gas-phase ion-pair formation e⁻ + Te(iPr)2 → Te(iPr)⁻ + iPr⁺ + e⁻ by B2GP-PLYP-D3(BJ)//ωB97X-D3(BJ) (remark: not checked against measurements) -> thermochemical threshold energy at 0 K 7.66 eV